Computed values

Pt8Cu (space group I4/mmm), neutral Cu-on-Pt antisite (next to 2 Cu and 10 Pt), 27-atom cell by SG4 => electronic density of states near the Fermi level (within about 0.4 eV) 1.284 states/eV per atom
rhombohedral Hf<sub>2</sub>Zr<sub>2</sub>C<sub>3</sub>O (space group R-3m) by optB88-vdW => electronic density of states near the Fermi level (within about 0.4 eV) 0.294 states/eV per atom
hexagonal Sc<sub>2</sub>Co<sub>3</sub>Ga intermetallic (space group P6<sub>3</sub>/mmc) by DFT-r2SCAN => electronic density of states near the Fermi level (within about 0.4 eV) 0.650 states/eV per atom, spin polarization ratio near the Fermi energy -27.65 %, highest spin magnetic moment among all atomic sites 1.684 Bohr magnetons
Ge (space group R-3m) by r2SCAN+SOC (remark: doubtful: the k-mesh, or the interpolation on it, may be too coarse) => electronic density of states near the Fermi level (within about 0.4 eV) 0.537 states/eV per atom
trigonal niobium tungsten tin sulfide (NbW<sub>2</sub>SnS<sub>8</sub>) (space group P3m1), neutral S-site vacancy (site 4 of 8), supercell of 36 atoms by r2SCAN+rVV10 => electronic density of states near the Fermi level (within about 0.4 eV) 0.145 states/eV per atom
trigonal sodium molybdenum fluoride (Na<sub>2</sub>MoF<sub>6</sub>) (space group P-31m) by DFT (LDA) => electronic density of states near the Fermi level (within about 0.4 eV) 0.462 states/eV per atom, spin polarization ratio near the Fermi energy 99.92 %, highest spin magnetic moment among all atomic sites 1.611 Bohr magnetons
MgCu4In (space group F-43m), Au substituting for Cu, 1 in 16 by DFT-HSE06 => electronic density of states near the Fermi level (within about 0.4 eV) 0.326 states/eV per atom
tetragonal Mn<sub>2</sub>AlZn intermetallic (space group P4/mmm) by OFR2 => electronic density of states near the Fermi level (within about 0.4 eV) 0.562 states/eV per atom, spin polarization ratio near the Fermi energy -35.82 %, highest spin magnetic moment among all atomic sites 2.435 Bohr magnetons
cubic perovskite BaMoO3 (space group Pm-3m), La substituting for Ba, 1 in 8 by r2SCAN+SOC => electronic density of states near the Fermi level (within about 0.4 eV) 0.404 states/eV per atom
rhombohedral aluminum zirconium carbide (Al<sub>4</sub>Zr<sub>2</sub>C<sub>5</sub>) (space group R-3m), Bi substituting for Zr, 1 out of 6 by DFT-r2SCAN => electronic density of states near the Fermi level (within about 0.4 eV) 0.200 states/eV per atom
tetragonal cadmium tin sulfide (CdSnS<sub>2</sub>) (space group P4/mmm), In substituting for Sn, 1 out of 8 by DFT-HSE06 => electronic density of states near the Fermi level (within about 0.4 eV) 0.122 states/eV per atom
CuGaSn3O8 (space group Cm), neutral Sn vacancy (site 2 of 2), 26-atom cell by DFT-HSE06 => electronic density of states near the Fermi level (within about 0.4 eV) 0.013 states/eV per atom
tetragonal calcium bismuth antimonide (Ca<sub>8</sub>BiSb<sub>5</sub>) (space group I-4), Al substituting for Sb (site 1 of 2), 1 out of 10 by DFT-HSE06 => electronic density of states near the Fermi level (within about 0.4 eV) 0.196 states/eV per atom
monoclinic Sn<sub>3</sub>Ge<sub>5</sub>Si<sub>4</sub> (space group Pm), B substituting for Si (next to 3 Ge and 1 Si), x_B = 12.5% by DFT (LDA) => electronic density of states near the Fermi level (within about 0.4 eV) 0.130 states/eV per atom
tetragonal HfCuAl<sub>2</sub> intermetallic (space group P4/mmm), neutral Cu-site vacancy, supercell of 32 atoms by DFT-HSE06 => electronic density of states near the Fermi level (within about 0.4 eV) 0.288 states/eV per atom
hexagonal Mg<sub>3</sub>ZnAl<sub>3</sub> intermetallic (space group P6<sub>3</sub>/m), Ga substituting for Al, 1 out of 12 by DFT-PBEsol (remark: doubtful) => electronic density of states near the Fermi level (within about 0.4 eV) 0.374 states/eV per atom